{"formula": "a-InGaZnO4 at a low density of 5.53 g/cm³", "case": "O atom (bonded to 1 In and 3 Zn; 2.49 Å from the defect) at interstitial H (charge -1; as H on metal; nearest metals Zn at 1.6 Å, Zn at 1.7 Å, In at 2.3 Å, Ga at 3.3 Å and Zn at 3.5 Å)", "xc": "HSE06 on r²SCAN geometries", "remark": "such values missed their lab check; a learned potential made the glass; usually not the lowest form at this charge", "quadrupole coupling C_Q of ¹⁷O [MHz]": -3.15}